NbNi4B2 (Cmmm) | DFT-r2SCAN | PDOS(EF) of niobium 4d orbitals per eV per atom of Nb: 0.92 | PDOS(EF) of nickel 3d orbitals per eV per atom of Ni: 0.88 | PDOS(EF) of boron 2p orbitals per eV per atom of B: 0.19
tetragonal Ca2RhPd3Sn4 (P-4m2) | DFT-r2SCAN | PDOS(EF) of calcium 3d orbitals per eV per atom of Ca: 0.36 | PDOS(EF) of rhodium 4d orbitals per eV per atom of Rh: 0.90 | PDOS(EF) of palladium 4d orbitals per eV per atom of Pd: 0.27 | PDOS(EF) of tin 5s orbitals per eV per atom of Sn: 0.047 | PDOS(EF) of tin 5p orbitals per eV per atom of Sn: 0.49
Sr3Pt3Cu (C2/m) | DFT-r2SCAN | PDOS(EF) of strontium 4d orbitals per eV per atom of Sr: 0.21 | PDOS(EF) of platinum 5d orbitals per eV per atom of Pt: 0.15 | PDOS(EF) of copper 3d orbitals per eV per atom of Cu: 0.11
orthorhombic Ba6InSn2 (Immm) | DFT-r2SCAN | PDOS(EF) of barium 5d orbitals per eV per atom of Ba: 0.35 | PDOS(EF) of indium 5s orbitals per eV per atom of In: 0.015 | PDOS(EF) of indium 5p orbitals per eV per atom of In: 1.36 | PDOS(EF) of tin 5s orbitals per eV per atom of Sn: 0.010 | PDOS(EF) of tin 5p orbitals per eV per atom of Sn: 0.47